Simulation summary

According to CCSD(T)//ωB97X-D3(BJ), the gas-phase dissociative electron attachment e⁻ + acac → CH3C(O)CHCO⁻ + CH3 (parent molecule: the neutral radical of the acetylacetonato ligand) (remark: not checked against measurements) has a thermochemical threshold energy at 0 K of 0.51 eV.
According to PBE0-D3(BJ)//ωB97X-D3(BJ), the gas-phase dissociative ionization e⁻ + SiCpH → SiCp⁺ + H + 2 e⁻ (remark: not checked against measurements) has a thermochemical threshold energy at 0 K of 7.96 eV.
According to ωB97M-V//ωB97X-D3(BJ), the ion-pair process e⁻ + InCl₂(OSiH₃)(g) → InCl₂⁻(g) + SiH₃O⁺(g, rearranged) + e⁻ (remark: not checked against measurements) has a thermochemical threshold energy at 0 K of 6.48 eV.
At the B2GP-PLYP-D3(BJ)//ωB97X-D3(BJ) level, electron-impact dissociative attachment of InH₃(OH₂) gas forming InH₂(OH₂) and H⁻ (remark: not checked against measurements) shows a thermochemical threshold energy at 0 K of 2.53 eV.
At the r2SCAN-D4//ωB97X-D3(BJ) level, the electron-impact fragmentation of Ru(CO)₂(PF₃) gas into the positive ion Ru(CO)₂⁺ and the negative ion PF₃⁻ (remark: not checked against measurements) shows a thermochemical threshold energy at 0 K of 9.50 eV.
At the B2GP-PLYP-D3(BJ)//ωB97X-D3(BJ) level, the gas-phase dissociative electron attachment e⁻ + Hthd → (CH3)3CCCHC(O)C(CH3)3⁻ + OH (parent molecule: 2,2,6,6-tetramethyl-3,5-heptanedione (enol)) (remark: not checked against measurements) shows a thermochemical threshold energy at 0 K of 3.67 eV.
At the r2SCAN-D4//ωB97X-D3(BJ) level, the gas-phase dissociative electron attachment e⁻ + Ir(acac)3 → Ir(acac)2⁻ + acac (acac: acetylacetonato) (remark: not checked against measurements) shows a thermochemical threshold energy at 0 K of 2.26 eV.
According to PBE0-D3(BJ)//ωB97X-D3(BJ), the electron-attachment-induced fragmentation of vapor-phase SiFI into SiI⁻ and neutral F (remark: not checked against measurements) has a thermochemical threshold energy at 0 K of 4.36 eV.
According to r2SCAN-D4//ωB97X-D3(BJ), the gas-phase ion-pair formation e⁻ + TiCl3(acac) → TiCl3⁻ + acac⁺ (rearranged) + e⁻ (acac: acetylacetonato) (remark: not checked against measurements) has a thermochemical threshold energy at 0 K of 10.66 eV.
At the ωB97M-V//ωB97X-D3(BJ) level, the gas-phase dissociative electron attachment e⁻ + SnMe3Et → SnMe3 + C2H5⁻ (remark: not checked against measurements) shows a thermochemical threshold energy at 0 K of 3.04 eV.
According to PBE0-D3(BJ)//ωB97X-D3(BJ), the gas-phase ion-pair formation e⁻ + TaO(OMe) → Ta(OMe)⁺ + O⁻ + e⁻ (remark: not checked against measurements; a ground state's spin is unsure) has a thermochemical threshold energy at 0 K of 13.05 eV.
According to r2SCAN-D4//ωB97X-D3(BJ), the gas-phase dissociative electron attachment e⁻ + Ru(C2H4)(CO)4 → Ru(CO)4⁻ + C2H4 (remark: not checked against measurements) has a thermochemical threshold energy at 0 K of -0.87 eV.
According to r2SCAN-D4//ωB97X-D3(BJ), the gas-phase dissociative electron attachment e⁻ + BMe2(SMe) → BMe2 + SMe⁻ (remark: not checked against measurements) has a thermochemical threshold energy at 0 K of 2.65 eV.
At the ωB97M-V//ωB97X-D3(BJ) level, the gas-phase ion-pair formation e⁻ + Sn(tBu)(NMe2) → Sn(tBu)⁺ + NMe2⁻ + e⁻ (remark: not checked against measurements) shows a thermochemical threshold energy at 0 K of 8.64 eV.
According to r2SCAN-D4//ωB97X-D3(BJ), the gas-phase dissociative electron attachment e⁻ + PH(tBu) → PH + tBu⁻ (remark: not checked against measurements) has a thermochemical threshold energy at 0 K of 2.58 eV.
According to ωB97M-V//ωB97X-D3(BJ), the gas-phase dissociative ionization e⁻ + FeCpCl(CO) → FeCp(CO) + Cl⁺ + 2 e⁻ (remark: not checked against measurements; a ground state's spin is unsure) has a thermochemical threshold energy at 0 K of 16.43 eV.
According to r2SCAN-D4//ωB97X-D3(BJ), the gas-phase dissociative electron attachment e⁻ + 4-ClC6H4NH2 → C6H4Cl⁻ (SMILES Clc1cc[c]cc1) + NH2 (parent molecule: 4-chloroaniline) (remark: not checked against measurements) has a thermochemical threshold energy at 0 K of 2.99 eV.
At the ωB97M-V//ωB97X-D3(BJ) level, electron-impact dissociative attachment of ReO₂F gas forming ReOF and O⁻ (remark: not checked against measurements) shows a thermochemical threshold energy at 0 K of 5.25 eV.
At the r2SCAN-D4//ωB97X-D3(BJ) level, the dissociative (e,2e) reaction of gas-phase MoOBr₂ leading to neutral MoOBr and the Br⁺ ion (remark: not checked against measurements) shows a thermochemical threshold energy at 0 K of 15.69 eV.
According to CCSD(T)//ωB97X-D3(BJ), the gas-phase dissociative ionization e⁻ + MgMe2 → MgMe⁺ + CH3 + 2 e⁻ (remark: not checked against measurements) has a thermochemical threshold energy at 0 K of 9.33 eV.
At the B2GP-PLYP-D3(BJ)//ωB97X-D3(BJ) level, the gas-phase dissociative electron attachment e⁻ + i-C3F7OCH3 → CH3OCFCF3⁻ + CF3 (parent molecule: heptafluoroisopropyl methyl ether) (remark: not checked against measurements) shows a thermochemical threshold energy at 0 K of 2.22 eV.
At the CCSD(T)//ωB97X-D3(BJ) level, electron-induced dipolar dissociation (DD) of an isolated NiF molecule into Ni⁺ and F⁻ (remark: not checked against measurements) shows a thermochemical threshold energy at 0 K of 8.73 eV.
At the PBE0-D3(BJ)//ωB97X-D3(BJ) level, the gas-phase dissociative ionization e⁻ + Zr(OMe)3(SMe) → Zr(OMe)3⁺ + SMe + 2 e⁻ (remark: not checked against measurements) shows a thermochemical threshold energy at 0 K of 9.44 eV.
At the PBE0-D3(BJ)//ωB97X-D3(BJ) level, the reaction GeCl₂(OH₂)(g) + e⁻ → GeCl₂(g) + H₂O⁺(g) + 2e⁻ (remark: not checked against measurements) shows a thermochemical threshold energy at 0 K of 12.95 eV.